Compound, Space group, Theory, Result
La2MgRh3P4, P-4m2, r²SCAN, magnitude of the Mg quadrupole coupling constant 0.717 MHz; highest nuclear quadrupole resonance frequency of magnesium 0.215 MHz
CsKMn2Cl6, C2/c, r2SCAN+U+rVV10, magnitude of the K quadrupole coupling constant 1.05 MHz; highest nuclear quadrupole resonance frequency of potassium 0.527 MHz; main component Vzz of the EFG tensor at Mn 3.83 ×10²¹ V/m²; EFG asymmetry (Mn) 0.84; magnitude of the Mn quadrupole coupling constant 30.6 MHz; highest nuclear quadrupole resonance frequency of manganese 8.30 MHz
Sr2Pd6CuGe, C2/m, r²SCAN, magnitude of the Cu quadrupole coupling constant 22.3 MHz; highest nuclear quadrupole resonance frequency of copper 11.3 MHz; main component Vzz of the EFG tensor at Ge -12.2 ×10²¹ V/m²; EFG asymmetry (Ge) 0.03; magnitude of the Ge quadrupole coupling constant 57.9 MHz; highest nuclear quadrupole resonance frequency of germanium 9.65 MHz
SrReCl6, R-3, r2SCAN+rVV10, magnitude of the Re quadrupole coupling constant 25.5 MHz; highest nuclear quadrupole resonance frequency of rhenium 7.64 MHz; main component Vzz of the EFG tensor at Cl 15.3 ×10²¹ V/m²; EFG asymmetry (Cl) 0.18; magnitude of the Cl quadrupole coupling constant 30.3 MHz; highest nuclear quadrupole resonance frequency of chlorine 15.2 MHz
HfZrCS, P63mc, r²SCAN, magnitude of the Zr quadrupole coupling constant 2.89 MHz; highest nuclear quadrupole resonance frequency of zirconium 0.867 MHz; main component Vzz of the EFG tensor at C 0.42 ×10²¹ V/m²; EFG asymmetry (C) 0.00; main component Vzz of the EFG tensor at S 2.87 ×10²¹ V/m²; EFG asymmetry (S) 0.00
RbLiUCl6, P-31c, r2SCAN+U, magnitude of the Li quadrupole coupling constant 0.013 MHz; highest nuclear quadrupole resonance frequency of lithium 0.007 MHz; main component Vzz of the EFG tensor at Cl 3.44 ×10²¹ V/m²; EFG asymmetry (Cl) 0.75; magnitude of the Cl quadrupole coupling constant 6.79 MHz; highest nuclear quadrupole resonance frequency of chlorine 3.70 MHz
C2H2BNF4, P21, r2SCAN+rVV10, magnitude of the N quadrupole coupling constant 1.60 MHz; highest nuclear quadrupole resonance frequency of nitrogen 1.49 MHz
Na2Zn2O3, P43212, r²SCAN, magnitude of the Zn quadrupole coupling constant 19.0 MHz; highest nuclear quadrupole resonance frequency of zinc 5.21 MHz
CsRb(BH4)2, R-3m, r²SCAN, magnitude of the Rb quadrupole coupling constant 6.89 MHz; highest nuclear quadrupole resonance frequency of rubidium 3.44 MHz; main component Vzz of the EFG tensor at B 0.098 ×10²¹ V/m²; EFG asymmetry (B) 0.00; magnitude of the B quadrupole coupling constant 0.096 MHz; highest nuclear quadrupole resonance frequency of boron 0.048 MHz
BaNiSb2, Fmm2, r2SCAN+rVV10, magnitude of the Ni quadrupole coupling constant 0.761 MHz; highest nuclear quadrupole resonance frequency of nickel 0.399 MHz
La2CoSb4, P-4m2, r2SCAN+rVV10, magnitude of the Co quadrupole coupling constant 23.6 MHz; highest nuclear quadrupole resonance frequency of cobalt 4.94 MHz
AmHf(BO3)2, R-3c, r²SCAN, magnitude of the B quadrupole coupling constant 2.66 MHz; highest nuclear quadrupole resonance frequency of boron 1.33 MHz; main component Vzz of the EFG tensor at O -5.44 ×10²¹ V/m²; EFG asymmetry (O) 0.99; magnitude of the O quadrupole coupling constant 3.37 MHz; highest nuclear quadrupole resonance frequency of oxygen 0.893 MHz
Ti2Mn, I4/mmm, r²SCAN, magnitude of the Mn quadrupole coupling constant 4.81 MHz; highest nuclear quadrupole resonance frequency of manganese 1.44 MHz
RbNaCdSe2, P3m1, r2SCAN+rVV10, magnitude of the Na quadrupole coupling constant 2.57 MHz; highest nuclear quadrupole resonance frequency of sodium 1.29 MHz; main component Vzz of the EFG tensor at Cd -5.92 ×10²¹ V/m²; EFG asymmetry (Cd) 0.00
Ba3Y(BO3)3, R-3, r²SCAN, magnitude of the B quadrupole coupling constant 2.60 MHz; highest nuclear quadrupole resonance frequency of boron 1.31 MHz
cerium(IV) silicate (CeSiO4), I41/amd, r²SCAN, magnitude of the O quadrupole coupling constant 2.54 MHz; highest nuclear quadrupole resonance frequency of oxygen 0.725 MHz
Cs2InPu3O12, C2/m, r2SCAN+U, magnitude of the In quadrupole coupling constant 113 MHz; highest nuclear quadrupole resonance frequency of indium 18.7 MHz
BaSrAs6, Cm, r2SCAN+rVV10, magnitude of the Sr quadrupole coupling constant 18.1 MHz; highest nuclear quadrupole resonance frequency of strontium 2.88 MHz
GdVO3, Pc, r2SCAN+U, magnitude of the V quadrupole coupling constant 10.2 MHz; highest nuclear quadrupole resonance frequency of vanadium 2.19 MHz
RbBBr3, Pnnm, r2SCAN+rVV10, magnitude of the B quadrupole coupling constant 2.31 MHz; highest nuclear quadrupole resonance frequency of boron 1.16 MHz
Sc3PdAl3Sn2, P-62m, r²SCAN, magnitude of the Pd quadrupole coupling constant 23.4 MHz; highest nuclear quadrupole resonance frequency of palladium 7.03 MHz; main component Vzz of the EFG tensor at Al -1.65 ×10²¹ V/m²; EFG asymmetry (Al) 0.03; magnitude of the Al quadrupole coupling constant 5.85 MHz; highest nuclear quadrupole resonance frequency of aluminum 1.76 MHz
LaTaVGe2, I-4m2, r²SCAN, magnitude of the Ta quadrupole coupling constant 267 MHz; highest nuclear quadrupole resonance frequency of tantalum 57.0 MHz; main component Vzz of the EFG tensor at V 2.85 ×10²¹ V/m²; EFG asymmetry (V) 0.08; magnitude of the V quadrupole coupling constant 3.59 MHz; highest nuclear quadrupole resonance frequency of vanadium 0.768 MHz
C6H10INO2, P-1, r2SCAN+rVV10, magnitude of the I quadrupole coupling constant 1604 MHz; highest nuclear quadrupole resonance frequency of iodine 481 MHz
Cu2AsO4, I41/amd, r2SCAN+U, magnitude of the As quadrupole coupling constant 6.08 MHz; highest nuclear quadrupole resonance frequency of arsenic 3.04 MHz; main component Vzz of the EFG tensor at O 14.5 ×10²¹ V/m²; EFG asymmetry (O) 0.31; magnitude of the O quadrupole coupling constant 8.95 MHz; highest nuclear quadrupole resonance frequency of oxygen 2.64 MHz
PbGdAgTe3, P21/m, r2SCAN+rVV10, magnitude of the Gd quadrupole coupling constant 106 MHz; highest nuclear quadrupole resonance frequency of gadolinium 56.4 MHz
BaMg2OsH8, P42/mmc, r²SCAN, magnitude of the Mg quadrupole coupling constant 6.99 MHz; highest nuclear quadrupole resonance frequency of magnesium 2.05 MHz
K4V2O5S2, C2/m, r²SCAN, magnitude of the S quadrupole coupling constant 7.55 MHz; highest nuclear quadrupole resonance frequency of sulfur 4.14 MHz
ScCo2IrB, P4/mmm, r²SCAN, magnitude of the Co quadrupole coupling constant 54.8 MHz; highest nuclear quadrupole resonance frequency of cobalt 11.7 MHz; main component Vzz of the EFG tensor at B -0.34 ×10²¹ V/m²; EFG asymmetry (B) 0.00; magnitude of the B quadrupole coupling constant 0.333 MHz; highest nuclear quadrupole resonance frequency of boron 0.166 MHz
Sc2Fe5AlB2, P4/mbm, r²SCAN, magnitude of the Al quadrupole coupling constant 3.34 MHz; highest nuclear quadrupole resonance frequency of aluminum 1.00 MHz; main component Vzz of the EFG tensor at B -0.45 ×10²¹ V/m²; EFG asymmetry (B) 0.59; magnitude of the B quadrupole coupling constant 0.442 MHz; highest nuclear quadrupole resonance frequency of boron 0.233 MHz
CaPtO3, R-3, r²SCAN, magnitude of the O quadrupole coupling constant 8.20 MHz; highest nuclear quadrupole resonance frequency of oxygen 2.31 MHz
PbMg(BO3)2, R-3, r²SCAN, magnitude of the O quadrupole coupling constant 5.17 MHz; highest nuclear quadrupole resonance frequency of oxygen 1.42 MHz
Pd8In2S, P4/mmm, r²SCAN, magnitude of the S quadrupole coupling constant 0.171 MHz; highest nuclear quadrupole resonance frequency of sulfur 0.086 MHz